## ordered In0.5Al0.5P (I-42d), biaxial ε_∥ = +3%, (001) plane
r2SCAN results
remark: without LO-TO splitting
ω_max(Γ): 418 cm^-1

## Ta3Pd2 (I4/mmm)
r2SCAN results
remark: without LO-TO splitting
ω_max(Γ): 186 cm^-1

## AlB2-type titanium diboride, biaxial ε_∥ = +1.2%, (10-10) plane
HSEsol results
remark: without LO-TO splitting
ω_max(Γ): 934 cm^-1

## ordered SnS0.4Te0.6 (Cm), biaxial ε_∥ = -2%, (001) plane
PBEsol results
remark: doubtful: differences from other cells or methods may come from unequal k-meshes, smearings or other settings; without LO-TO splitting
ω_max(Γ): 208 cm^-1